GeSi3O8 (Immm), strained +4.5% in shear between [010] and [100] | rigid-ion Morse (force field) | strain energy: 9.607 meV atom⁻¹ | tangential stress: 7.977 GPa
SnGeTe2 (P4/mmm), +1% biaxial strain parallel to (001) | AM05 | strain energy: 2.547 meV atom⁻¹ | mean biaxial stress (tension positive): 1.391 GPa